Simulation summary

r2SCAN+D3(BJ) run on Ag2AsSbSe4 [P2/m] finished: computed VBM–CBM gap = 0.00 eV
r2SCAN run on NiAuBi3 [P21/m] finished: bulk modulus B_0 = 52 GPa
BEEF-vdW run on Co3Fe2, (0001) film, ~10 Å thick ({111} of the parent cubic lattice), outermost Fe replaced by Ni finished: net magnetic moment μ = 1.29 μB/atom
r2SCAN+rVV10 run on Rb2SeCl6 [Fm-3m], neutral Rb interstitial, 36-atom cell finished: total magnetization of the cell = 1 μ_B, largest local magnetic moment (spin contribution) = 0.414 μ_B